First-principles data

Ba2HfZrP4 in P2/m by BEEF-vdW → calculated band gap 0.0 eV